Computed values

V4CN (P-3m1) | PBEsol | c33: 471.4 GPa | c44: 95.52 GPa | direction-averaged Drude plasma frequency: 4.111 eV | basal-plane Drude plasma energy ħω_p: 4.029 eV | c-axis Drude plasma frequency: 4.270 eV | product of resistivity and electron mean free path, averaged over directions: 10.67 10⁻¹⁶ Ω m²